Within optB86b-vdW on r²SCAN geometries, Y solute in IrO2 in P42/mnm (Δμi ≤ 0 and vacancy E_f ≥ 0 as the only bounds on the rich limits, no limits from other compounds) (remark: the same calculation in r2SCAN missed its lab check; this route is in doubt) is found to have an activation energy for Ir-vacancy-mediated diffusion at equilibrium under Ir-rich conditions, referenced to the most stable site of 7.21 eV and an equilibrium activation energy for diffusion by the Ir vacancy mechanism, relative to its most stable site (O-rich limit) of 4.37 eV.